crystal	system	theory	remark	result
Cl2 adsorbed on the β-Si3N4(0001) surface bearing 6.0 F and 6.0 NH groups per nm²	intact molecule, surface coverage 0.67 nm^-2	r2SCAN+rVV10	-	net Bader charge on the adsorbate 0.02 e; vacuum level shift on adsorption -0.06 eV
HCOO adsorbed on Mo(110) precovered with 8.9 Cl per nm²	1.12 nm² cell	rev-vdW-DF2	the layer rearranges into a higher form than its reference, and a lower one may exist	net Bader charge on the adsorbate -0.66 e; work function change on adsorption 0.12 eV; highest harmonic wavenumber of the adsorbate 2939 cm-1